Calculated properties

According to LAK ΔSCF on r²SCAN geometries, an O atom (neighbours Ga at 1.80 Å (which has 4 O), Ga at 1.82 Å (4 O), Zn at 1.97 Å (5 O)) in gallium zinc oxide (amorphous, 5 Ga per 1 Zn) (no defects, quench #7) (remark: not checked against measurements; a learned potential made the glass) has a core-electron binding energy shift ΔCEBE of O 1s from the O mean in the defect-free film of -0.34 eV.
According to LAK ΔSCF on r²SCAN geometries, an O atom (neighbours Zn at 1.89 Å (which has 4 O), Zn at 1.93 Å (4 O), Zn at 1.98 Å (4 O), Zn at 2.07 Å (4 O); 3.54 Å from the defect) at an O vacancy holding two H (charge 0; as two H on metals; the missing O was bonded to 1 Ga and 3 Zn; nearest metals Ga at 1.8 Å, Zn at 2.1 Å, Zn at 2.2 Å, Zn at 3.1 Å and Zn at 3.2 Å) in gallium zinc oxide (amorphous, 1 Ga per 2 Zn) (remark: not checked against measurements; a learned potential made the glass; includes a lasting rearrangement of the glass) has a core-electron binding energy shift ΔCEBE of O 1s from the O mean in the defect-free film of -0.01 eV.
According to r²SCAN ΔSCF, an O atom (neighbours Ga at 1.85 Å (which has 4 O), Ga at 1.98 Å (5 O), In at 2.20 Å (6 O), Zn at 2.24 Å (5 O)) in amorphous In-Ga-Zn oxide (In:Ga:Zn = 1:4:1) (defect-free, quenched sample 3) (remark: not checked against measurements; a learned potential made the glass) has a core-electron binding energy shift ΔCEBE of O 1s from the O mean in the defect-free film of 0.46 eV.
According to HSE06 ΔSCF on r²SCAN geometries, an O atom (neighbours Ga at 1.88 Å (which has 5 O), Ga at 1.89 Å (4 O), Ga at 1.95 Å (4 O); 2.91 Å from the defect) at an O vacancy (charge 0; the missing O was bonded to 3 Ga; nearest metals Ga at 2.1 Å, Ga at 2.1 Å, Ga at 2.3 Å, Ga at 3.0 Å and Ga at 3.2 Å) in a-Ga<sub>2</sub>O<sub>3</sub> (remark: not checked against measurements; a learned potential made the glass) has a core-electron binding energy shift ΔCEBE of O 1s from the O mean in the defect-free film of 0.54 eV.